Calculated properties

TlHgBr2F (P21/m) by r2SCAN+rVV10 -> formation energy from the elements -1.08 eV per atom
orthorhombic PtBa2Ge (Amm2) by r2SCAN -> mean Ba Bader volume 30.6 Å3, mean Pt Bader volume 35.5 Å3, mean Ge Bader volume 31.2 Å3
tetragonal Sn4Au4Hf3 (I-42m), 119Sn Mössbauer resonance by r2SCAN -> average isomer shift relative to CaSnO3 or SnO2 1.66 mm/s
hexagonal Al3RhSc3Ge2 (P-62m) by r2SCAN -> number of electrons in occupied 4s states per Ge atom 1.3, barycentre of the filled part of the Ge 4s band referenced to the Fermi energy -9.52 eV, number of electrons in occupied 4p states per Ge atom 3.2, barycentre of the filled part of the Ge 4p band referenced to the Fermi energy -3.46 eV
monoclinic Zr2Hf5N2 (C2/m) by r2SCAN -> elastic constant C11 213 GPa, elastic constant C12 119 GPa, elastic constant C13 91.8 GPa, elastic constant C22 237 GPa, elastic constant C23 109 GPa, elastic constant C33 202 GPa
Ba3Lu2O6 (I4/mmm) by r2SCAN shifted to the HSE06 gap -> lowest photon energy with direct absorption coefficient α_dir ≥ 1 μm⁻¹ 4.31 eV, theoretical excess of the optical onset over the energy gap 0.44 eV, lowest photon energy with direct absorption coefficient α_dir ≥ 10 μm⁻¹ 5.22 eV, direct optical absorption coefficient α at λ = 589 nm 0.00 per μm, limiting efficiency of a 0.5-micrometre-thick solar cell based on the direct absorption spectrum 0.0 %
NbMn2Pt3 (P4/mmm) by r2SCAN -> mean Nb Bader volume 13.0 Å3, mean Mn Bader volume 10.5 Å3, mean Pt Bader volume 19.1 Å3
triclinic C13H11NSSe (P-1) by r2SCAN+rVV10 -> n-type DOS effective mass 11 m_e, N_c at room temperature 9.1e+20 cm⁻³, energy of the next conduction band above the lowest one 0.06 eV, m_h 4.5 m_e, hole DOS mass m_dh 4.2 m_e, effective density of states for holes at room temperature 2.1e+20 cm⁻³
tetragonal Cr2EuAs2 (I4/mmm) by r2SCAN -> incompressibility 62 GPa
La2GeSb (Cmcm) by r2SCAN+rVV10 -> real part of the dielectric function at 633 nm 8.0, Im(ε) at 633 nm 13
monoclinic CdHgGe2O6 (C2/c) by r2SCAN -> Ge–O nearest-neighbor distance 1.73 angstrom, Hg–O nearest-neighbor distance 2.08 angstrom, Cd–O nearest-neighbor distance 2.22 angstrom
tetragonal ZnRh4Ti3 (P4/mmm) by r2SCAN -> main component V_zz of the EFG tensor at Rh 3.66 ×10²¹ V/m², quadrupole asymmetry parameter for rhodium 0.11, main component V_zz of the EFG tensor at Zn 0.46 ×10²¹ V/m², quadrupole asymmetry parameter for zinc 0.00, modulus of the zinc nuclear quadrupole coupling e²Qq/h 1.36 MHz, highest ν_NQR(Zn) 0.407 MHz
tetragonal Rh5Sc2P2 (P4/mmm) by r2SCAN -> interband part of Im ε(ω) at a photon energy of 0.5 eV 67, interband part of Im ε(ω) at a photon energy of 0.75 eV 46, interband part of Im ε(ω) at a photon energy of 1 eV 34, interband part of Im ε(ω) at a photon energy of 1.25 eV 34, interband part of Im ε(ω) at a photon energy of 1.5 eV 39, interband part of Im ε(ω) at a photon energy of 2 eV 24
hexagonal Co3LaGe2 (P6_3/mmc) by r2SCAN -> DOS at the Fermi level 0.91 per eV per atom
LiMnO(PO4) (P-1) by r2SCAN+U -> elastic constant C24 23.2 GPa, elastic constant C25 0.1 GPa, elastic constant C26 -10.7 GPa, elastic constant C34 -12.5 GPa, elastic constant C35 -30.9 GPa, elastic constant C36 4.1 GPa
tetragonal SnZrAu2 (I4/mmm) by r2SCAN -> mean Au Bader volume 22.2 Å3, mean Zr Bader volume 14.4 Å3, mean Sn Bader volume 20.5 Å3